With HSE06@PBE, we obtain for PbGe2SeTe2 in Cm a calculated min. direct gap of 0.909 eV. Calculations on RbHg2ScTe4 in I222 (+2.25% shear strain between [010] and [100]) with rev-vdW-DF2 yield a hole effective mass (harmonic mean over directions) of 1.093 m0, a strain energy of 0.796 meV/atom and a shear component of the stress tensor of 0.297 GPa. Calculations on CrInF6 in R-3 with WC (remark: doubtful) yield a hole effective mass (harmonic mean over directions) of 6.738 m0. With MACE-MPA-0 (machine-learned potential), we obtain for zirconium tantalum nitride (Zr<sub>3</sub>Ta<sub>5</sub>N<sub>8</sub>) in Amm2 (remark: without LO-TO splitting) a top zone-centre optical mode of 650 1/cm. Calculations on Sr<sub>4</sub>PdCuZn<sub>2</sub> intermetallic in P-6m2 (at the lattice parameters of Ba<sub>4</sub>PdCuZn<sub>2</sub>) with r2SCAN+D3(BJ) yield a density of states within about 0.2 eV of the Fermi energy of 0.703 states/eV per atom, a Voigt–Reuss–Hill shear modulus of 5.48 GPa, a Young's modulus E in the Hill approximation of 13.88 GPa, an elastic stiffness constant C<sub>11</sub> of 34.86 GPa, an elastic stiffness constant C<sub>12</sub> of 17.28 GPa and an elastic stiffness constant C<sub>13</sub> of -0.55 GPa. Calculations on NdPd2Sn2 in I4/mmm (-1% uniaxial strain along [100]) with HSE06 hybrid DFT (remark: doubtful) yield a density of states within about 0.2 eV of the Fermi energy of 0.436 states/eV per atom and a spin polarization around the Fermi energy of -5.51 %. Calculations on FePd<sub>3</sub> intermetallic in Pmmn (up-down-up-down spin configuration) with r2SCAN meta-GGA yield a total magnetic moment per atom of 0.00 μB per atom. Experiment gives FePd3 (phase not stated) a saturation moment per atom of 1.09 μB (atomically ordered, extrapolated to 0 K and infinite field, magnetic induction). Calculations on Zn<sub>2</sub>Si<sub>2</sub>P<sub>3</sub>Sb in C2 with HSE06 hybrid DFT yield an electron effective mass of 0.29 m0. Calculations on SeO<sub>2</sub>Cl<sub>2</sub> in Fdd2 (P = 4 GPa) with r2SCAN+D3(BJ) yield an electron effective mass of 0.63 m0. Calculations on yttrium hafnium nitride (Y<sub>3</sub>HfN<sub>4</sub>) in Cmmm with LAK (remark: doubtful: it includes the strain energy of another functional's geometry) yield a heat of formation of -1.90 eV per atom. Calculations on CeAsSb in P4/nmm (on the lattice of UAsSb) with GGA-PBEsol yield an average distance from each atom to its closest neighbor of 2.851 Å and a mean Ce-site bond distance (CN = 9) of 3.042 Å. With r2SCAN meta-GGA, we obtain for tantalum niobium oxide (Ta<sub>3</sub>NbO<sub>6</sub>) in P-1 (uniaxially strained by +2.4% along [100], zero transverse strain) a calculated E<sub>gap</sub> of 0.56 eV. Calculations on Fe<sub>6</sub>CN<sub>2</sub> in P-31m (P = 5 GPa) with rSCAN yield a density of states within about 0.2 eV of the Fermi energy of 0.937 states/eV per atom, a spin polarization around the Fermi energy of -25.91 % and a highest spin magnetic moment among all atomic sites of 2.015 μ_B. With HISS, we obtain for Ru2 Si2 U1 in I4/mmm, tetragonal (remark: not the ground state) a total magnetic moment per atom of 0.40 μB per atom. With BEEF-vdW, we obtain for iridium gallium boride (Ir<sub>3</sub>GaB) in R-3m (remark: doubtful: it includes the strain energy of another functional's geometry) a heat of formation of -0.20 eV per atom. Calculations on MoIrNi intermetallic in P2<sub>1</sub>/m (ε<sub>biax</sub> = -1% in the (001) plane) with SevenNet-l3i5 (machine-learned potential) (remark: doubtful: it relaxed to a cell whose proportions differ from the given one's by over 8%) yield a strain energy of 1.132 meV/atom and a half-trace of the in-plane stress tensor (compression negative) of -1.385 GPa.